DFT results

## Ag4Sn2Se5 [R-3m, no. 166]
HSE results
calculated Eg (with SOC): 0.00 eV

## HfSi (hafnium monosilicide) [Cmcm, no. 63]
r²SCAN results
real dielectric function ε1(633 nm): 1.4
absorptive part ε2 of the complex permittivity for 633 nm light: 18

## Co2NiInC [P4/mmm, no. 123]
r²SCAN results
CIE L*: 72
a*: 0.00
CIE 1976 b* coordinate: 10
CIELAB chroma: 10

## TiCuZnGa [Pmmm]
r²SCAN results
titanium electric field gradient (Vzz): 0.62 ×10²¹ V/m²
quadrupole asymmetry parameter for titanium: 0.73
unsigned quadrupole coupling constant (QCC) of Ti: 3.70 MHz
highest-frequency Ti NQR line: 0.747 MHz
copper electric field gradient (Vzz): 1.70 ×10²¹ V/m²
quadrupole asymmetry parameter for copper: 0.52